First-principles data

We ran r2SCAN+rVV10 on wurtzite GaN with P on 2.08% of the anion sites (stress-free, Ga48PN47 cell, uniform polarization reversal through the layered hexagonal structure) and found that its volume per cation site (at the transition state) is 22.65 Å³, its c/a ratio (at the transition state) is 1.441 and its calculated band gap (at the transition state) is 1.8 eV.
We ran r2SCAN+rVV10 on ferroelectric ZrO₂ (space group Pca2_1) with aluminum on 12.5% of the cation sites filling contiguous a-normal cation layers in succession and compensated by vacancies on 3.12% of the oxygen sites (mechanically free Zr₂₈Al₄O₆₂ cell, single-domain switching, spacer layers turning polar and polar layers nonpolar) (remark: the polar phase is strongly distorted) and found that its volume per cation site (at the transition state) is 33.40 Å³ and its calculated band gap (at the transition state) is 4.0 eV.
When polar orthorhombic (Pca21) Hf₀.₅Zr₀.₅O₂ with Y on 12.5% of the cation sites and compensating vacancies on 3.12% of the O sites (Hf₁₄Zr₁₄Y₄O₆₂ SQS (one configuration), (001) film strained biaxially by +2%, collective polarization reversal, anions crossing the cation planes, Pbcm-mediated) is calculated with r2SCAN+rVV10, the volume per cation site (at the transition state) is 34.46 Å³ and the calculated band gap (at the transition state) is 3.6 eV.
When tetragonal (P42/nmc) ZrO₂:Na with Na at a cation-site fraction of 6.25% and compensating V_O at an O-site fraction of 4.69% (fully relaxed, single Zr₃₀Na₂O₆₁ SQS) is calculated with r2SCAN+rVV10, the volume per cation site is 33.46 Å³.